First-principles data

1. monoclinic ZrO₂, F_O-F_O pair, charge +1, spin 1/2, on the O site with 3 Zr at a mean 2.09 Å and the O site with 3 Zr at a mean 2.09 Å, about C1 symmetry, nucleus: Zr with 7 O at 2.07 to 2.30 Å, 3.33 Å from the atom with the most spin: PBEsol on HSE06 geometries (remark: hardly checked against measurements for such a metal; much of the isotropic part may be the PAW potential's error; the isotropic part is numerically unsure by about 3 MHz; the orbital term is left out, and may be large; the isotropic part lacks core polarization) a_iso(⁹¹Zr) 8.41 MHz
2. hydroxylated (11̄02) surface of α-Al₂O₃ at OH coverages of 4.1 nm⁻² (terminal) and 4.1 nm⁻² (bridging), band of the bend of OH bonded to Al (4 modes per cell) at the reacting site before the step O-H* + HfCl4 → O-HfCl3* + HCl, 1.2 nm² supercell: r2SCAN+rVV10 (remark: such values missed their lab check in r2SCAN+rVV10) minimum harmonic wavenumber among the band's modes 755 cm-1, upper end of the band's harmonic frequency range 768 cm-1
3. a Si vacancy near the interface of SiO2 on the polar faces of 4H-SiC (model 3), 0.6 Å into the 4H-SiC from interface 1, the Si face, (0001), of 4H-SiC against SiO2, at a site bonded to 3 C + 1 O: DFT-HSE06 (remark: one site in one model; the defect moves or rebonds away from this site; includes a wider rearrangement of the stack; its rebonding leaves an atom further out short of a bond; a broken-symmetry spin state; this method missed its lab check; includes rebonding) vertical transition level for charge +1 to 0 above the VBM of 4H-SiC 3.09 eV, lattice relaxation energy following the vertical +1 → 0 transition 1.24 eV, vertical transition level for charge 0 to +1 above the VBM of 4H-SiC 1.08 eV, lattice relaxation energy following the vertical 0 → +1 transition 0.78 eV, ΔQ (+1/0) 14.5 amu^½ Å
4. the aqueous cleavage of the Si-P bond of Si(OH)3-PH2 (a cluster model of phosphorus-doped silicon) by water, 3 further explicit waters, in pure water, associative path: ωB97M-V/SMD//B3LYP-D4 (remark: this method missed its lab check; the change with temperature is unreliable) ΔG‡ at 80 °C (maximum rise in G from the reactants or any prior minimum) 97.4 kJ mol⁻¹, common logarithm of the transition-state theory (TST) rate per bond per second in pure water at 80 °C -1.5, ΔG‡ at 160 °C (maximum rise in G from the reactants or any prior minimum) 112.8 kJ mol⁻¹, common logarithm of the transition-state theory (TST) rate per bond per second in pure water at 160 °C -0.7
5. zinc- and titanium-codoped wurtzite AlN, with 8.33% and 8.33% of cation sites occupied, respectively, -2% biaxially strained (0001) film, disorder represented by a single Al₄₀Zn₄Ti₄N₄₈ SQS, concerted polarization flip through the flat-layered hexagonal structure: HSE06 on r2SCAN+rVV10 geometries (remark: not checked against measurements) polarization switching barrier 507.2 meV per formula unit
6. rutile GeO2 (P42/mnm) with Ce on 6.25% of the Ge sites (2.2×10²¹ cm⁻³), periodic array of neutral dopants, at the undoped r2SCAN lattice, site symmetry mmm, no spin-orbit coupling: LAK on r2SCAN geometries (remark: not checked against measurements) theoretical band gap Eg of the undoped host 2.866 eV
7. ferroelectric orthorhombic HfO₂, Ti_Hf-Hᵢ pair, charge +2, spin 1/2, about C1 symmetry, nucleus: Hf with 7 O at 2.11 to 2.22 Å, 2.16 Å from the atom with the most spin: DFT-HSE06 (remark: the electron may be partly the host's own) net spin within the atom's Voronoi cell -0.006 electrons, p-orbital spin population in the atom's PAW sphere -0.001 electrons, integrated d spin density inside the atomic PAW sphere -0.006 electrons
8. HfZrO4 (space group Pc), N on O's site next to Y on Zr's site, polar orthorhombic phase, Hf and Zr in alternate (001) planes, charge +3, spin 1/2, on the O site with 1 Hf and 2 Zr at a mean 2.11 Å, about C1 symmetry, nucleus: O with 2 Hf at 2.13 to 2.23 Å and 2 Zr at 2.15 to 2.36 Å, 2.54 Å from the atom with the most spin: DFT-HSE06 p-orbital spin population in the atom's PAW sphere 0.014 electrons
9. 4H-SiC, S_C-Nᵢ pair, at the h site of C, total magnetic moment 1 μ_B for q = 0 and 0 μ_B for q = -1, metastable configuration for q = -1: DFT-r2SCAN (remark: one charge is never the lowest (negative U); one charge would lose its carrier to a band; such values missed their lab check) emission bandwidth at 0 K for hole capture by a center of charge -1 0.38 eV
10. beta-Si₃N₄, C_Si-Ti_Si pair, charge -3, spin 1/2, about C1 symmetry, nucleus: Si with 4 N at 1.70 to 1.76 Å, 2.95 Å from the atom with the most spin: PBEsol on HSE06 geometries (remark: the isotropic part lacks core polarization) Fermi-contact hyperfine coupling a for silicon-29 -8.97 MHz, ²⁹Si anisotropic hyperfine parameter b (with A∥ = a + 2b) -0.93 MHz
11. M-phase (P21/c) Hf₀.₅Zr₀.₅O₂ (001) film with 6 layers of metal ions and vacuum on both sides, Hf and Zr in alternate planes, 2×1 cell, bare, doped with 2 Nd for Hf and 1 O vacancy per 53 Å² cell, dopants in the middle layers: one-shot HSE06 on r2SCAN+rVV10 orbitals and geometries (remark: not checked against measurements; the k-mesh can miss a band edge; 4f levels left out) IP (face with the higher vacuum level prior to doping) 8.32 eV, IE at the face with the lower vacuum level in the undoped film 8.12 eV, EA on the side with the higher vacuum level before dopant incorporation 3.56 eV, electron affinity at the face with the lower vacuum level before doping 3.36 eV, theoretical VBM–CBM gap (counting any surface states) 4.76 eV
12. oxidation by aqueous HO₂⁻ of the Ge–Ge bond in germanium modeled as a GeH₂(GeH₃)–GeH₃ cluster, extra explicit H2O: 6, etchant: 1 mol/L, mechanism: one-step oxidation: ωB97M-V/SMD//B3LYP-D4 (remark: this method missed its lab check) ΔG of the reactant complex vs. separated reactants (25 °C) 20.4 kJ mol⁻¹, free energy of the product complex with respect to the isolated reactants at 25 °C -319.8 kJ mol⁻¹
13. gaseous Ir(hfac), name: (hexafluoroacetylacetonato)iridium: binary-encounter-Bethe (BEB) theory on G0W0 levels//ωB97X-D3(BJ) (remark: not checked against measurements) ionization rate constant Kiz for Maxwellian electrons at Te = 2 eV 1.1e-15 m³/s, ionization rate constant Kiz for Maxwellian electrons at Te = 3 eV 6.6e-15 m³/s, ionization rate constant Kiz for Maxwellian electrons at Te = 5 eV 3.4e-14 m³/s, ionization rate constant Kiz for Maxwellian electrons at Te = 10 eV 1.6e-13 m³/s
14. indium gallium oxide (amorphous, 1 In per 5 Ga), O atom (bonded to 1 In and 2 Ga at 1.82 to 2.14 Å) (the higher in coupling of 2 such), defect-free quenched configuration #4: DFT-r2SCAN (remark: such values missed their lab check; a learned potential made the glass) ¹⁷O quadrupolar coupling constant C_Q 6.24 MHz, EFG asymmetry parameter η 0.35
15. TaN (space group P-62m), Bi on Ta's site, the lowest of the inequivalent sites: PBEsol on r2SCAN geometries (remark: not checked against measurements; may not be converged with the cell's size) defect formation energy of dissolved Bi, chemical potentials fixed by bulk Bi and bulk Ta 5.03 eV
16. the gas-phase protolysis Rh(C2H4)2(acac) + HBr → Rh(C2H4)2Br + Hacac, Hacac: acetylacetone (enol), acac: acetylacetonate: transition-state theory with Eckart tunneling on ωB97M-V//ωB97X-D3(BJ) (remark: this method missed its lab check on rates) log₁₀ reaction probability per collision (100 °C, high-pressure limit) -5.9, log₁₀ reaction probability per collision (200 °C, high-pressure limit) -5.5, log₁₀ reaction probability per collision (300 °C, high-pressure limit) -5.2, log₁₀ reaction probability per collision (400 °C, high-pressure limit) -5.0
17. BaF₂ (111), reaction Ba* + 2 F* + HCOOH(g) → Ba vacancy + BaF(HCOO)(g) + HF(g) at a top Ba atom (originally bonded to 7 F), surface unit cell of 1.48 nm²: r2SCAN+rVV10 (remark: this method missed its lab check on which materials etch) energy change of the overall reaction per etched atom 5.72 eV
18. CHOH on Ru(101̄5) with preadsorbed ethylbenzene (1.8 molecules/nm²), 1.69 nm² cell, PhEt: ethylbenzene: rev-vdW-DF2 net adsorbate charge (Bader partitioning of the electron density) -0.36 e, change in work function due to adsorption 0.11 eV, highest adsorbate normal-mode frequency (harmonic approximation) 3461 cm-1
19. TiN(111) terminated by a full O layer in the next N positions, with H bound to one O in three, gain peak (mostly the O-H stretch of hydrogen-bonded OH bonded to three Ti; the higher in wavenumber of 2 such) in the infrared difference spectrum (after less before, reacting groups only, field normal to the surface, 20 cm-1 line width) of the step O-H* + MoO2Cl2 → O-MoO2Cl* + HCl, 0.9 nm² supercell: r2SCAN+rVV10 (remark: such values missed their lab check in r2SCAN+rVV10; an idealized termination; the product may have lower forms) harmonic wavenumber 3486 cm-1
20. Ge(100)-(2×1) with 0.5 ML OH and 0.5 ML H, one of each per dimer, every OH on the same side of the dimer row, reaction O-H* + MgCp2 → O-Mg(C5H5)* + CpH (first ligand exchange), surface cell area 1.28 nm²: transition-state theory on rev-vdW-DF2//r2SCAN+rVV10 (remark: r2SCAN+rVV10 missed its lab check on barriers; a higher saddle may lie on the way) common logarithm of the rate constant in s⁻¹ for the adsorbed reactant to cross the barrier at 100 °C 8.2, common logarithm of the rate constant in s⁻¹ for the adsorbed reactant to cross the barrier at 200 °C 8.7, common logarithm of the rate constant in s⁻¹ for the adsorbed reactant to cross the barrier at 300 °C 9.1, common logarithm of the rate constant in s⁻¹ for the adsorbed reactant to cross the barrier at 400 °C 9.4
21. gaseous Hf(GeH3)(NMe2)3, name: tris(dimethylamido)(germyl)hafnium: ωB97X-D3(BJ) zero-point energy EZP 7.315 eV
22. reaction MoO2(acac)2* → MoO2(CH3C(O)CC(CH3)O)(acac)* + H* on Mo(110) precovered with 3.4 C2H5 per nm², 1.75 nm² cell, acac: acetylacetonate: harmonic transition-state theory on RPBE//rev-vdW-DF2 (remark: may be too fast, as any rise to the separated fragments isn't counted) log10 of the forward rate constant in s⁻¹ at 200 °C 6.8, log10 of the forward rate constant in s⁻¹ at 300 °C 7.9, log10 of the forward rate constant in s⁻¹ at 400 °C 8.8, log10(sr) at 300 °C, with sr the reactive sticking coefficient without blocking by the layer -6.5
23. indium gallium oxide (amorphous, 1 In per 2 Ga), O atom (bonded to 2 In and 1 Ga; 2.93 Å from the defect) at an O vacancy holding one H (charge +1; as H on metal; the missing O was bonded to 2 In and 1 Ga; nearest metals Ga at 1.9 Å, In at 2.7 Å, Ga at 3.0 Å, Ga at 3.2 Å and In at 3.2 Å): DFT-r2SCAN (remark: not checked against measurements; a learned potential made the glass; without the cell's charged background, about 0.2 eV higher per unit of positive charge; with the core hole its sign may differ) O 1s XPS binding energy shift (initial-state approximation) referenced to the mean of all O sites in the defect-free film 0.04 eV, O 1s binding energy shift in the initial-state approximation, relative to the same atom without the defect 0.17 eV
24. indium gallium oxide (amorphous, 1 In per 1 Ga), O atom (bonded to 1 In and 2 Ga at 1.88 to 2.27 Å), defect-free quenched configuration #7: HSE06 on r2SCAN geometries (remark: such values missed their lab check; a learned potential made the glass) ¹⁷O quadrupolar coupling constant C_Q 6.94 MHz
25. As on Ga's site near the interface of Al2O3 on cation-terminated In0.5Ga0.5As(001), 0.6 Å into the In0.5Ga0.5As from interface 1, the upper cation-terminated (001) face of In0.5Ga0.5As against Al2O3, at a site bonded to 2 As + 2 O: DFT-HSE06 (remark: one site in one model; a metastable level; not converged with the cell's size; this method missed its lab check) +2/+1 CTL relative to the In₀.₅Ga₀.₅As VBM 0.51 eV, trap level (+2/+1) below EC of In₀.₅Ga₀.₅As 0.01 eV, trap energy ET − EV for the +2/+1 transition, with respect to the a-Al₂O₃ valence band 2.88 eV, (+2/+1) charge transition level below the CBM of amorphous Al₂O₃ 2.56 eV, +1/0 CTL relative to the In₀.₅Ga₀.₅As VBM 0.27 eV, trap level (+1/0) below EC of In₀.₅Ga₀.₅As 0.25 eV
26. cleavage of the Ge-H bond of Ge(SiH₃)₃-H (a cluster model of SiGe) by OH⁻ with N(CH₃)₄⁺ in aqueous solution, 1 M pre-complexed etchant, +3 explicit H2O, direct reaction, no adduct formed: ωB97M-V/SMD//B3LYP-D4 (remark: this method missed its lab check; no saddle was found, so a constrained structure stands in for it) ΔE_TS1 for Ge–O bond formation and Ge–H bond cleavage vs. separated reactants 70.9 kJ mol⁻¹
27. clean AlN(101̄0), C atom (in C2H5; bonded to 3 H and C) of reacted AlEt3 (split into C4H10Al (on Al and N) and C2H5 (on Al)), surface concentration Γ = 1.08 nm⁻²: r2SCAN on r2SCAN+rVV10 geometries (remark: other products may be lower) Bader charge on C in the ground state -0.13 e, Bader charge of C with the core hole (hole charge included) -1.17 e, increase in the adsorbate's Bader electron population with the core hole (an overestimate of the charge transfer) 0.18
28. Cu (space group Fm-3m), solute Co on the (100) surface, unreconstructed, with the step along [011], on the vicinal (9 -1 1) surface with terraces 11.4 Å wide, one Co per 7.6 Å of step, with Co in place of a top-layer Cu atom in the terrace's middle: DFT-PBEsol magnetic moment on the Co atom 1.6 Bohr magnetons
29. (101) face of alpha-cristobalite (SiO₂) bearing 4.9 chlorine atoms per square nanometer, Cl atom (in CH3AlCl; bonded to Al) of reacted AlMe2Cl (split into CH3AlCl2 (with Cl from the slab, on Cl) and CH3 (on Si)), surface concentration Γ = 0.61 nm⁻²: r2SCAN on r2SCAN+rVV10 geometries (remark: other products may be lower) Bader charge on Cl in the ground state -0.81 e, Bader charge of Cl with the core hole (hole charge included) 0.03 e, increase in the adsorbate's Bader electron population with the core hole (an overestimate of the charge transfer) 0.12
30. orthorhombic PbZrO₃, Ag_Zr: DFT-HSE06 (remark: less sure for a partly filled d or f shell; a charge may not be stable; the carriers may be the host's own; the host's gap is unsure) (+1/0) donor level above the valence band 0.09 eV, (+1/0) donor level below the conduction band 3.84 eV
31. TaF* dissociation to Ta* + F* on Si-precovered (15.7 nm⁻²) Si-terminated TaSi₂(101̄2), 1.53 nm² surface supercell: rev-vdW-DF2 (remark: this method puts whole depositions too far uphill; the surface itself rearranges; the layer rearranges into a lower form than its reference; an adsorbed state may be short-lived; the layer has a lower arrangement that the search missed; the layer is metastable) energy of reaction with all species adsorbed separately 0.52 eV
32. the gas-phase ion-pair formation e⁻ + TiPh(OMe)3 → Ti(OMe)3⁺ + Ph⁻ + e⁻: B2GP-PLYP-D3(BJ)//ωB97X-D3(BJ) (remark: not checked against measurements) 0 K thermochemical threshold energy 8.42 eV